Simulation summary

We ran HSE06//r2SCAN+rVV10 on α-quartz SiO2(10-10) with 7.6 vicinal silanols per nm², after adsorbing 0.8 HCl per nm² (cell area 1.31 nm²) and found that its HOMO level of the slab's upper half relative to vacuum is -9.16 eV and its vacuum-referenced CBM projected on the upper half of the slab is -1.53 eV.
When the AlN(0001) surface precovered with 3/4 ML OH and 1/4 ML H2O atop Al, with 2.0 HF per nm² then adsorbed (cell area 1.00 nm²) is calculated with r2SCAN+rVV10 (remark: a rebuilt layer, which a real surface needn't reach; the polar slab has an unscreened field; the starting surface has a lower form), the HOMO level of the slab's upper half relative to vacuum is -7.53 eV and the vacuum-referenced CBM projected on the upper half of the slab is -2.53 eV.
When originally adsorbate-free Ge(100) with buckled dimer rows in p(2×2) order, with 9.4 Cl nm⁻² added by adsorption (cell area 1.28 nm²) is calculated with r2SCAN+rVV10 (remark: a rebuilt layer, which a real surface needn't reach; this method missed its lab check on level shifts), the HOMO level of the slab's upper half relative to vacuum is -6.57 eV and the vacuum-referenced CBM projected on the upper half of the slab is -5.35 eV.
When originally adsorbate-free Si(111) in the (2×2) adatom/rest-atom reconstruction, with 10.4 F nm⁻² added by adsorption (cell area 1.53 nm²) is calculated with r2SCAN+rVV10 (remark: a rebuilt layer, which a real surface needn't reach; this method missed its lab check on level shifts), the HOMO level of the slab's upper half relative to vacuum is -6.60 eV and the vacuum-referenced CBM projected on the upper half of the slab is -5.42 eV.
We ran HSE06//r2SCAN+rVV10 on initially bare monoclinic WO3(001), after replacing 1.8 O per nm² by 2 Cl each (1.08 nm² cell) and found that its HOMO level of the slab's upper half relative to vacuum is -8.79 eV and its vacuum-referenced CBM projected on the upper half of the slab is -6.53 eV.
When Br-exchanged β-Si3N4(0001) (initially 6.0 OH and 6.0 NH per nm², 2.0 OH per nm² replaced by Br) (cell area 1.50 nm²) is calculated with r2SCAN+rVV10 (remark: the starting surface has a lower form), the HOMO level of the slab's upper half relative to vacuum is -6.59 eV and the vacuum-referenced CBM projected on the upper half of the slab is -1.37 eV.
When GaN(10-10), with one NH2 on each top Ga and one H on each top N, after adsorbing 8.1 HCl per nm² (0.99 nm² cell) is calculated with HSE06//r2SCAN+rVV10, the HOMO level of the slab's upper half relative to vacuum is -7.30 eV and the vacuum-referenced CBM projected on the upper half of the slab is -3.93 eV.
When bare rutile GeO2(110) (1.07 nm² cell) is calculated with r2SCAN+rVV10 (remark: sensitive to the slab's thickness), the HOMO level of the slab's upper half relative to vacuum is -8.28 eV and the vacuum-referenced CBM projected on the upper half of the slab is -5.98 eV.